First-principles data

Compound; Symmetry; System; Theory; Remark; Formation energy [eV/atom]
SnS0.738O1.262; P42/mnm, #136; disordered solid solution; r²SCAN; The cell didn't keep the structure that is given, since its atoms moved up to 1.6 Å from their sites, so its values are those of a distorted form; -1.10
YAgZrS4; Imma, #74; -; r²SCAN; -; -1.68